[r2SCAN] Cs4RbCuO2Te (P4/mmm): lowest zone-center optical phonon frequency (negative if imaginary) = 28.97 cm⁻¹
[GFN1-xTB (tight binding)] ordered GaP0.4As0.6 (I-4m2): cell volume per atom = 23.4 Å3/atom
[r2SCAN+D3(BJ)-ATM] Mg2ScWS3O3 (P1): cell volume per atom = 15.6 Å3/atom
[HSE06] Pb3W2N6 (I4/mmm), on the lattice of Ca3W2N6: calculated band-gap energy = 0.00 eV